Crystal & Symmetry & Case & Functional & Result \\
\hline
IrCo3Ru & R3m & - & SevenNet-l3i5 (machine-learned potential) & cell volume per atom 12.4 Å³/atom \\
Hf3In2 & R-3m & at 2 GPa & LDA & mean density of states in a window of roughly ±0.2 eV centred on E$_{F}$ 0.929 states/eV per atom \\
WTiPt$_{2}$ & Cmmm, no. 65 & - & r²SCAN & formation energy from the elements -0.61 eV per atom \\
Ni$_{5}$LiP & P4/mmm, no. 123 & ε = +4.5% along [110], all other strain components zero & PET-OMat-S (machine-learned potential) & E$_{strain}$ 16.65 meV/atom; uniaxial stress (tension positive) 9.631 GPa \\